Computed values

DFT-r2SCAN gives ZnBeGe2As4 [I-4, tetragonal] an area-weighted mean surface energy from the Wulff construction of 0.84 J m⁻², a dominant facet family's share of the equilibrium crystal shape (ECS) area of 33 %, a flatness of the equilibrium crystal shape of 1, an equilibrium crystal shape (ECS) elongation of 1.02, a sphericity of the Wulff shape of 0.95 and a formation energy of a 5-nanometer particle of -0.088 eV atom⁻¹.